DFT results

According to DFT-r2SCAN, SrSiO3 [Pm-3m] has a G of 164 GPa and an elastic modulus of 397 GPa.
At the r2SCAN+rVV10 level, Cd3Te2S [P3m1] shows a G of 14 GPa and an elastic modulus of 38 GPa.
According to r2SCAN+rVV10, I-Cu2WS4 [I-42m] has a G of 22 GPa and an elastic modulus of 53 GPa.
At the DFT-r2SCAN level, AuRhCa4 [C2/c] shows a G of 15 GPa and an elastic modulus of 40 GPa.